According to hybrid DFT (HSE06), interstitial O next to interstitial O in α-quartz SiO2 (P3221) (charge -1, spin 1/2, about C1 symmetry, nucleus: O with 2 Si at 1.60 to 1.61 Å, 2.63 Å from the atom with the most spin) has a smallest-magnitude principal value of the ¹⁷O hyperfine tensor of -3.04 MHz, a principal component of A(¹⁷O) with the second-largest magnitude of -3.14 MHz, a ¹⁷O HFC principal value Aii (greatest in magnitude) of -7.07 MHz and a core-polarisation term of the isotropic ¹⁷O HFCC of 0.71 MHz.
According to hybrid DFT (HSE06), V_O in hafnium zirconium oxide HfZrO₄ (Pc, #7) (polar orthorhombic phase, Hf and Zr in alternate (001) planes, charge -1, spin 1/2, on the O site with 2 Hf and 2 Zr at a mean 2.19 Å, about C1 symmetry, nucleus: O with 2 Hf at 2.04 to 2.12 Å and 1 Zr at 2.15 Å, 4.39 Å from the atom with the most spin) has a smallest-magnitude principal value of the ¹⁷O hyperfine tensor of -5.13 MHz, a principal component of A(¹⁷O) with the second-largest magnitude of -5.37 MHz, a ¹⁷O HFC principal value Aii (greatest in magnitude) of -11.4 MHz and a core-polarisation term of the isotropic ¹⁷O HFCC of 1.37 MHz.
At the hybrid DFT (HSE06) level, Sn on Hf's site next to a vacancy of O in monoclinic HfO2 (P21/c) (charge +1, spin 1/2, on the O site with 3 Hf at a mean 2.08 Å, about C1 symmetry, nucleus: O with 3 Hf at 2.12 to 2.23 Å and 1 Sn at 2.27 Å, 2.27 Å from the atom with the most spin) (remark: this charge is never the stable one) shows a smallest-magnitude principal value of the ¹⁷O hyperfine tensor of -31.3 MHz, a principal component of A(¹⁷O) with the second-largest magnitude of -31.6 MHz, a ¹⁷O HFC principal value Aii (greatest in magnitude) of -52.2 MHz and a core-polarisation term of the isotropic ¹⁷O HFCC of 5.11 MHz.
According to hybrid DFT (HSE06), V_Zr in zircon (ZrSiO₄) (charge +1, spin 1/2, about C1 symmetry, nucleus: O with 1 Si at 1.63 Å and 2 Zr at 2.11 to 2.32 Å, 2.77 Å from the atom with the most spin) (remark: the state is in doubt) has a smallest-magnitude principal value of the ¹⁷O hyperfine tensor of -0.45 MHz, a principal component of A(¹⁷O) with the second-largest magnitude of -0.58 MHz, a ¹⁷O HFC principal value Aii (greatest in magnitude) of -16.1 MHz and a core-polarisation term of the isotropic ¹⁷O HFCC of 4.04 MHz.
According to hybrid DFT (HSE06), Cr on Ga's site in InGaZnO4 (P2/m) (Ga and Zn ordered in rows, charge 0, spin 3/2, about Cs symmetry, nucleus: O with 1 Ga at 1.86 Å, 1 Cr at 1.94 Å and 1 Zn at 2.01 Å, 1.94 Å from the atom with the most spin, mean of 2 alike) has a smallest-magnitude principal value of the ¹⁷O hyperfine tensor of -2.85 MHz, a principal component of A(¹⁷O) with the second-largest magnitude of -8.92 MHz, a ¹⁷O HFC principal value Aii (greatest in magnitude) of -9.67 MHz and a core-polarisation term of the isotropic ¹⁷O HFCC of 0.58 MHz.
According to hybrid DFT (HSE06), C_O in monoclinic ZrO₂ (P2₁/c, #14) (charge +1, spin 1/2, on the O site with 3 Zr at a mean 2.09 Å, about C1 symmetry, nucleus: O with 1 C at 1.38 Å and 3 Zr at 2.13 to 2.80 Å, 1.38 Å from the atom with the most spin) (remark: this charge is never the stable one) has a smallest-magnitude principal value of the ¹⁷O hyperfine tensor of 4.76 MHz, a principal component of A(¹⁷O) with the second-largest magnitude of 6.67 MHz, a ¹⁷O HFC principal value Aii (greatest in magnitude) of -54.7 MHz and a core-polarisation term of the isotropic ¹⁷O HFCC of 16.2 MHz.
According to hybrid DFT (HSE06), the (C_Al + V_O) complex in alpha-Al₂O₃ (charge 0, spin 1/2, about C1 symmetry, nucleus: O with 1 C at 1.47 Å and 3 Al at 1.90 to 2.21 Å, 1.47 Å from the atom with the most spin) (remark: this charge is never the stable one) has a smallest-magnitude principal value of the ¹⁷O hyperfine tensor of -0.41 MHz, a principal component of A(¹⁷O) with the second-largest magnitude of -1.73 MHz, a ¹⁷O HFC principal value Aii (greatest in magnitude) of -28.1 MHz and a core-polarisation term of the isotropic ¹⁷O HFCC of 5.09 MHz.
According to hybrid DFT (HSE06), Ni on In's site in bixbyite In2O3 (Ia-3) (charge 0, spin 1/2, on the In site with 6 O at a mean 2.18 Å, about Ci symmetry, nucleus: O with 1 Ni at 1.96 Å and 3 In at 2.20 to 2.27 Å, 1.96 Å from the atom with the most spin, mean of 2 alike) has a smallest-magnitude principal value of the ¹⁷O hyperfine tensor of 2.17 MHz, a principal component of A(¹⁷O) with the second-largest magnitude of -14.0 MHz, a ¹⁷O HFC principal value Aii (greatest in magnitude) of -14.0 MHz and a core-polarisation term of the isotropic ¹⁷O HFCC of -6.14 MHz.
At the hybrid DFT (HSE06) level, O_N in sinoite (Si₂N₂O) (charge 0, spin 1/2, about C1 symmetry, nucleus: O with 2 Si at 1.62 to 1.63 Å, 1.62 Å from the atom with the most spin) (remark: this charge is never the stable one) shows a smallest-magnitude principal value of the ¹⁷O hyperfine tensor of -22.1 MHz, a principal component of A(¹⁷O) with the second-largest magnitude of -23.2 MHz, a ¹⁷O HFC principal value Aii (greatest in magnitude) of -66.1 MHz and a core-polarisation term of the isotropic ¹⁷O HFCC of 11.2 MHz.
According to hybrid DFT (HSE06), Cu_Ti in anatase TiO₂ (charge 0, spin 3/2, about C2v symmetry, nucleus: O with 1 Cu at 2.02 Å and 2 Ti at 2.10 Å, 2.02 Å from the atom with the most spin) (remark: a lower, rearranged state exists) has a smallest-magnitude principal value of the ¹⁷O hyperfine tensor of -1.57 MHz, a principal component of A(¹⁷O) with the second-largest magnitude of 22.9 MHz, a ¹⁷O HFC principal value Aii (greatest in magnitude) of -109 MHz and a core-polarisation term of the isotropic ¹⁷O HFCC of 44.2 MHz.
At the hybrid DFT (HSE06) level, V_O in hexagonal La₂O₃ (P3̄m1, #164) (charge +1, spin 1/2, on the O site with 6 La at a mean 2.73 Å, about D3d symmetry, nucleus: O with 4 La at 2.36 to 2.48 Å, 2.36 Å from the atom with the most spin, mean of 6 alike) shows a smallest-magnitude principal value of the ¹⁷O hyperfine tensor of -1.55 MHz, a principal component of A(¹⁷O) with the second-largest magnitude of -1.57 MHz, a ¹⁷O HFC principal value Aii (greatest in magnitude) of -4.37 MHz and a core-polarisation term of the isotropic ¹⁷O HFCC of 0.44 MHz.
According to hybrid DFT (HSE06), the (V_O + V_O) complex in zinc oxide ZnO (charge +1, spin 1/2, about C1 symmetry, nucleus: O with 4 Zn at 1.93 to 2.01 Å, 3.22 Å from the atom with the most spin) (remark: this charge is never the stable one) has a smallest-magnitude principal value of the ¹⁷O hyperfine tensor of -16.1 MHz, a principal component of A(¹⁷O) with the second-largest magnitude of -16.1 MHz, a ¹⁷O HFC principal value Aii (greatest in magnitude) of -28.7 MHz and a core-polarisation term of the isotropic ¹⁷O HFCC of 3.15 MHz.